{"compound": "WMo2", "space_group": "P-3m1", "method": "r2SCAN", "unit-cell edge length a [Å]": 4.469, "cell length c [Å]": 2.738}
{"compound": "Cd3Se2Te2Zn", "space_group": "P3m1, trigonal", "system": "Al_Zn, 1 out of 4", "method": "r2SCAN", "unit-cell edge length a [Å]": 4.430, "cell length c [Å]": 14.48, "mean distance between the dopant and its 4 nearest neighbours [Å]": 2.516, "relative variation of the volume per atom [%]": 1.260}
{"compound": "C2GeSn3", "space_group": "P3m1, trigonal", "method": "PBEsol", "unit-cell edge length a [Å]": 3.730, "cell length c [Å]": 9.718}
{"compound": "AlB5N3P3", "space_group": "Cm, monoclinic", "method": "PBE+D3(BJ)", "unit-cell edge length a [Å]": 12.80, "b [Å]": 2.928, "cell length c [Å]": 8.989}
{"compound": "NbSe3TeW", "space_group": "P3m1, trigonal", "method": "r2SCAN+D3(BJ)", "unit-cell edge length a [Å]": 3.437, "cell length c [Å]": 13.13}
{"compound": "AlInPSb", "space_group": "P3m1, trigonal", "method": "PBE", "unit-cell edge length a [Å]": 4.248, "cell length c [Å]": 7.119, "density [g cm⁻³]": 4.396, "mean distance to the closest neighbouring atom [Å]": 2.581, "mean nearest-neighbour (NN) distance of antimony for a coordination number of 4 [Å]": 2.729}
{"compound": "HfZr2TiO8", "space_group": "Pm", "method": "PBE", "unit-cell edge length a [Å]": 5.414, "b [Å]": 3.464, "cell length c [Å]": 7.621}
{"compound": "TiPtSe4", "space_group": "P-3m1", "method": "PBE+D3(BJ)", "unit-cell edge length a [Å]": 3.637, "cell length c [Å]": 10.81}
{"compound": "SnSi5", "space_group": "P3m1", "method": "PBEsol", "unit-cell edge length a [Å]": 3.969, "cell length c [Å]": 9.760}
{"compound": "FeNiPt", "space_group": "P3m1, trigonal", "system": "Ga_Pt, 25% Ga-doped", "method": "PBEsol", "unit-cell edge length a [Å]": 2.621, "cell length c [Å]": 6.257, "mean distance between the dopant and its 12 nearest neighbours [Å]": 2.635, "relative variation of the volume per atom [%]": -1.399}
{"compound": "delafossite CuLaO2", "space_group": "R-3m, rhombohedral", "system": "Y_La, 1 out of 8", "method": "PBEsol", "unit-cell edge length a [Å]": 3.781, "cell length c [Å]": 16.82, "mean distance between the dopant and its 6 nearest neighbours [Å]": 2.306, "relative variation of the volume per atom [%]": -1.885}
{"compound": "HfSe2Te2Zr", "space_group": "C2/m, monoclinic", "method": "PBE+D3(BJ)", "unit-cell edge length a [Å]": 14.27, "b [Å]": 3.792, "cell length c [Å]": 6.578, "density [g cm⁻³]": 7.065, "mean distance to the closest neighbouring atom [Å]": 2.736, "cell angle beta (conventional cell) [deg]": 115.6}
{"compound": "FeCo3S8", "space_group": "R-3", "system": "N substituting for S (next to 3 Co and 1 S), 1 in 16", "method": "PBEsol", "unit-cell edge length a [Å]": 7.555, "cell length c [Å]": 9.196, "mean distance between the dopant and its 4 nearest neighbours [Å]": 2.068, "relative variation of the volume per atom [%]": -2.699}
{"compound": "MoS2Se2W", "space_group": "P3m1, trigonal", "system": "Br_Se (next to 3 W), 1 out of 8", "method": "PBE+D3(BJ)", "unit-cell edge length a [Å]": 3.207, "cell length c [Å]": 12.45, "mean distance between the dopant and its 3 nearest neighbours [Å]": 2.627, "relative variation of the volume per atom [%]": -0.317}
{"compound": "double perovskite barium magnesium rhenium oxide", "method": "PBE", "unit-cell edge length a [Å]": 8.150, "observed": "a = 8.095 Å (double perovskite)"}
{"compound": "InB2P3", "space_group": "R3", "system": "Sn substituting for B (4-fold site), 25% Sn", "method": "PBE", "unit-cell edge length a [Å]": 6.467, "cell length c [Å]": 17.89, "mean distance between the dopant and its 4 nearest neighbours [Å]": 2.683, "relative variation of the volume per atom [%]": 11.09}